Calculated properties

When a Cr dopant on a Mo site in MoSiC₂ [P-4m2] (doped with 12.5% chromium) is calculated with DFT (PBEsol), the density of states N(E) averaged over approximately EF ± 0.4 eV is 0.612 states/eV per atom, the spin polarization near the Fermi level is -1.03 %, the total magnetization of the cell is 1.751 μB and the largest atomic spin magnetic moment is 1.773 μB.

We ran DFT (PBEsol) on a Zn dopant on a Co site in CsCl-type CoSi (substitution level 1/16) and found that its substitution energy is 2.77 eV.

We ran HISS on a (110) film of MgSc3Ir2 (about 9 Å thick (on the ordered crystal's own axes)) (remark: doubtful: this k-mesh is coarse for a metal) and found that its electron work function is 3.88 eV.

When a (001) slab of RhNb (roughly 11 angstroms thick) is calculated with hybrid DFT (HSE06), the density of states N(E) averaged over approximately EF ± 0.2 eV is 0.571 states/eV per atom.

We ran DFT (PBEsol) on Zn5S4Se [I-4m2] and found that its atomic volume is 19.8 Å³ per atom.

When the (10-10) surface of BaRuV2O8 [P-3m1] (14.3 Å film) is calculated with DFT (r2SCAN), the density of states N(E) averaged over approximately EF ± 0.2 eV is 0.268 states/eV per atom, the spin polarization near the Fermi level is 26.12 % and the largest atomic spin magnetic moment is 1.403 μB.

We ran DFT (r2SCAN) on the (11-20) facet of PdSe [R3m] (21.2-Å-thick slab) and found that its density of states N(E) averaged over approximately EF ± 0.2 eV is 0.394 states/eV per atom.

When SnLu₂GeO₇ [Imma] is calculated with DFT (r2SCAN), the enthalpy of formation is -2.85 eV atom⁻¹.